First-principles data

hybrid DFT (HSE06) gives Ge on Al's site next to a vacancy of N in wurtzite AlN (P63mc) (charge -1, spin 1/2, about Cs symmetry, nucleus: N with 4 Al at 1.89 to 1.98 Å, 1.98 Å from the atom with the most spin, mean of 2 alike) (remark: this charge is never the stable one) a nitrogen-14 hyperfine interaction tensor eigenvalue closest to zero of 16.6 MHz, a nitrogen-14 hyperfine interaction tensor eigenvalue with the middle absolute value of 16.8 MHz, a principal ¹⁴N hyperfine coupling constant of largest magnitude of 20.6 MHz and a core-polarization contribution to the ¹⁴N isotropic hyperfine coupling constant of -0.86 MHz.